{"formula": "SrPd5Sn3", "sg": "Cmcm", "xc": "r2SCAN meta-GGA", "V/N [Å3/atom]": 21.2}
{"formula": "La6Ir3Ag", "sg": "Cm", "xc": "r2SCAN meta-GGA", "magnetic moment per atom [Bohr magnetons per atom]": 0.00}
{"formula": "(100) PbY16Zn7S32 surface", "sg": "P-43m", "xc": "r2SCAN meta-GGA", "specific surface energy [J m⁻²]": 0.55}
{"formula": "Sc2Se", "sg": "Pnma", "xc": "r2SCAN meta-GGA", "V/N [Å3/atom]": 20.5}
{"formula": "HfSnO4", "sg": "Cmmm", "xc": "r2SCAN+rVV10", "V/N [Å3/atom]": 12.3}
{"formula": "AuIn16Ge16Te47", "sg": "Cm", "xc": "r2SCAN+rVV10", "V/N [Å3/atom]": 31.7}
{"formula": "CdSnGeAsP", "sg": "P1", "case": "(01-2) surface", "xc": "r2SCAN meta-GGA", "specific surface energy [J m⁻²]": 0.50}
{"formula": "Ba3In2O5ClF", "sg": "I4mm", "xc": "r2SCAN meta-GGA", "D_calc [g cm⁻³]": 5.75, "decomposition energy (negative if stable) [meV per atom]": 22, "cohesive energy (E_coh) [eV atom⁻¹]": 4.92}
{"formula": "HfTaPd6", "sg": "P4/mmm", "xc": "r2SCAN meta-GGA", "modulus of rigidity [GPa]": 86, "elastic modulus [GPa]": 227}
{"formula": "YTa2N4", "sg": "Cmcm", "case": "compare: mixture", "xc": "PBEsol against the same mixture relaxed again", "energy above the competing phase assemblage at the GGA-PBEsol level [meV per atom]": -112}
{"formula": "Mn10Sn3Si3", "sg": "P-62m", "xc": "r2SCAN meta-GGA", "lowest antisite pair formation energy [eV]": -0.72}
{"formula": "(100) BaSnSb2 surface", "sg": "I4/mcm", "xc": "learned potential, on a structure that it relaxed and DFT didn't", "ML-potential ΔE_ads(OH) on the ML-relaxed, not DFT-relaxed, structure [eV]": -0.59}
{"formula": "Ni3AlO6", "sg": "R3", "xc": "r2SCAN meta-GGA", "remark": "the magnetic order is undecided", "magnetic moment per atom [Bohr magnetons per atom]": 0.30}
{"formula": "(010) Mg3CdSe4 surface", "sg": "Pmn21", "xc": "r2SCAN meta-GGA", "VBM depth below vacuum [eV]": 6.43}
{"formula": "ZrMoC2", "sg": "R-3m", "xc": "r2SCAN meta-GGA", "Wulff-averaged surface energy [J m⁻²]": 1.12, "percentage of total facet area from the dominant form in the equilibrium morphology [%]": 100, "equilibrium crystal shape (ECS) flatness": 1, "elongation of the Wulff shape": 1, "Wulff crystal sphericity": 0.81, "formation energy E_f of 5 nm NPs [eV atom⁻¹]": -0.303}
{"formula": "CuHg2InS4", "sg": "Pmn21", "case": "(010) surface", "xc": "r2SCAN meta-GGA", "specific surface energy [J m⁻²]": 0.25}
{"formula": "(111) CoRh2O4 surface", "sg": "Fd-3m", "xc": "r2SCAN meta-GGA", "specific surface energy [J m⁻²]": 1.51}
{"formula": "TiTaSi", "sg": "Fddd", "case": "(011) surface", "xc": "r2SCAN meta-GGA", "r2SCAN-calculated energy of nondissociative adsorption of H2O [eV]": -1.07}
{"formula": "(010) Tb2Zn2Ga3 surface", "sg": "Cmcm", "xc": "r2SCAN meta-GGA", "vacuum work function [eV]": 4.42}
{"formula": "moissanite-6H (SiC)", "case": "Sb-on-C substitution", "xc": "the study of a defect in HSE06 (with r2SCAN's lattice and size correction)", "donor level below the CBM (HSE06) [eV]": 0.15, "deepest defect level from the nearest band edge (HSE06) [eV]": 0.15}
{"formula": "Na3La9O3(BO3)8", "sg": "P-62m", "xc": "r2SCAN meta-GGA", "modulus of rigidity [GPa]": 54, "elastic modulus [GPa]": 142}
{"formula": "(331) Sc6Ru7Al16 surface", "sg": "Fm-3m", "xc": "DFT (PBEsol)", "specific surface energy [J m⁻²]": 1.90}
{"formula": "δ-GaSe", "sg": "P63mc", "xc": "r2SCAN+rVV10", "D_calc [g cm⁻³]": 5.03, "decomposition energy (negative if stable) [meV per atom]": -90, "cohesive energy (E_coh) [eV atom⁻¹]": 3.54, "lab value": "GaSe (phase not stated): density 5.03 g/cm³ (298 K)"}
{"formula": "Mg4TeSe3", "sg": "R-3m", "xc": "r2SCAN+rVV10", "V/N [Å3/atom]": 21.6}